formula & symmetry & case & theory & remark & result \\
\hline
Ta & Im-3m & random distribution of Ar on the Ta sublattice, concentration of 3.0 per 100 host sites & r²SCAN on PBEsol geometries & many defects may have changed form on relaxing & approx. Ta share of PDOS(E_F) 100 %; approx. Ar share of PDOS(E_F) 0.0 % \\
VSi2 & P6222 & randomly distributed O interstitials, 12.2 per 100 host sites, ferromagnetic initial configuration & PBEsol & the interstitials may not be on their most stable site & approx. V share of PDOS(E_F) 89 %; approx. Si share of PDOS(E_F) 8 %; approx. O share of PDOS(E_F) 3 % \\
W & Im-3m & randomly placed Ar atoms on W sites, 6.0 per 100 lattice sites & r²SCAN on PBEsol geometries & - & approx. W share of PDOS(E_F) 97 %; approx. Ar share of PDOS(E_F) 3 % \\
HfN & Fm-3m & random distribution of Cu on the Hf sublattice, 24% of Hf sites, equivalent to 12.0 per 100 total lattice sites & r²SCAN on PBEsol geometries & the lattice partly rebuilt itself on relaxing; not fully relaxed & approx. Hf share of PDOS(E_F) 72 %; approx. N share of PDOS(E_F) 18 %; approx. Cu share of PDOS(E_F) 10 % \\
CoSi2 & Fm-3m & randomly placed Al atoms on Si sites, 5.8 per 100 lattice sites, or 9% of the Si sites & r²SCAN on PBEsol geometries & - & approx. Co share of PDOS(E_F) 78 %; approx. Si share of PDOS(E_F) 20 %; approx. Al share of PDOS(E_F) 2 % \\
NiAl & Pm-3m & random distribution of P on the Al sublattice, 6% of Al sites, equivalent to 2.8 per 100 total lattice sites & r²SCAN on PBEsol geometries & - & approx. Ni share of PDOS(E_F) 90 %; approx. Al share of PDOS(E_F) 8 %; approx. P share of PDOS(E_F) 1 % \\
Al2La & Fd-3m & Al lattice sites left vacant at random, 9% of Al sites, equivalent to 5.9 per 100 total lattice sites & r²SCAN on PBEsol geometries & - & approx. La share of PDOS(E_F) 76 %; approx. Al share of PDOS(E_F) 24 % \\
TiSi2 & Fddd & randomly placed S atoms on Si sites, 11.9 per 100 lattice sites, or 18% of the Si sites & r²SCAN on PBEsol geometries & - & approx. Ti share of PDOS(E_F) 77 %; approx. Si share of PDOS(E_F) 17 %; approx. S share of PDOS(E_F) 6 % \\
Rh & Fm-3m & random distribution of Cu on the Rh sublattice, concentration of 12.0 per 100 host sites & r²SCAN on PBEsol geometries & - & approx. Rh share of PDOS(E_F) 94 %; approx. Cu share of PDOS(E_F) 6 % \\
Al & Fm-3m & random distribution of Ir on the Al sublattice, concentration of 12.0 per 100 host sites & r²SCAN on PBEsol geometries & - & approx. Al share of PDOS(E_F) 53 %; approx. Ir share of PDOS(E_F) 47 % \\